{"formula": "L12 Pt3Ga", "case": "lattice fixed to that of Pt3Al", "xc": "GGA-PBEsol", "bulk modulus [GPa]": 268}
{"formula": "RuTl2", "sg": "I41/amd", "xc": "GGA-PBE", "density [g/cm³]": 11.13, "mean distance to the nearest neighbour [Å]": 2.693, "lattice constant a [Å]": 5.378, "lattice constant c [Å]": 10.52, "mean distance from the Tl site to its 10 nearest neighbours [Å]": 3.414}
{"formula": "Co2AlSi2", "sg": "P-3m1", "case": "applied [11-20]–[0001] shear of +1.12%", "xc": "GGA-PBE", "density of states within about 0.2 eV of the Fermi level [states/eV per atom]": 0.304, "energy relative to the unstrained cell [meV/atom]": 0.345, "shear stress [GPa]": 0.832}
{"formula": "HfZrSi2O8", "sg": "I-4", "xc": "PET-MAD-S 1.6 (machine-learned potential)", "volume [Å³ per atom]": 9.8}